Task: estimate the DFT-HSE06 result for Hf_Al defect near the interface between amorphous HfO2 and the amorphous Al2O3 beneath it (0.4 Å deep in the a-Al2O3 layer measured from interface 1, bonded to 5 O) (remark: one site in one model; not converged with the cell's size; this method missed its lab check).
Answer: transition level above valence band of amorphous HfO2 (+1/0) 4.45 eV, transition level below conduction band of amorphous HfO2 (+1/0) 1.10 eV, transition level above valence band of amorphous Al2O3 (+1/0) 4.59 eV, transition level below conduction band of amorphous Al2O3 (+1/0) 0.85 eV, transition level above valence band of amorphous HfO2 (0/-1) 4.51 eV and transition level below conduction band of amorphous HfO2 (0/-1) 1.05 eV

Task: estimate the HSE06 on r2SCAN geometries result for an O atom (bonded to 2 In and 1 Zn; 3.26 Å from the defect) at an O vacancy holding one H (charge -1; as H on metal; the missing O was bonded to 3 In and 1 Zn; nearest metals Zn at 1.8 Å, In at 1.9 Å, Zn at 2.0 Å, In at 2.8 Å and In at 3.7 Å) in a-InZnO (In:Zn = 1:3) (remark: such values missed their lab check; a learned potential made the glass; it may ionize in a larger cell; metals trap two of the electrons, and in HSE06 such forms are almost never as stable as charge +1; includes a lasting rearrangement of the glass; the sign means little, as η is near 1).
Answer: quadrupole coupling C_Q of ¹⁷O 2.69 MHz